Computed values

formula  system  theory  remark  result
*BH3 → *BH2 + *H on N(CH3)2*-precovered Mo(321), 3.6 N(CH3)2* nm⁻²  supercell area of 1.11 nm²  RPBE//rev-vdW-DF2  the layer rearranges into a higher form than its reference, and a lower one may exist  activation energy of the reverse reaction from the separately adsorbed products 0.55 eV
periclase (magnesium monoxide)  B–Ti complex (B_{Mg}–Ti_{Mg}), charge 0, spin 3/2, about C1 symmetry, nucleus: B with 3 O at 1.51 to 1.54 Å and 3 Mg at 2.51 to 2.54 Å, part of the defect, 3.03 Å from the atom with the most spin  DFT-HSE06  a state with opposed spins is lower; the ground state is unsure; in a test radical the isotropic part was over 25% off the all-electron value  ¹¹B Fermi contact term A_iso 223 MHz; A_dip(¹¹B) (A∥ = A_iso + 2A_dip) 12.3 MHz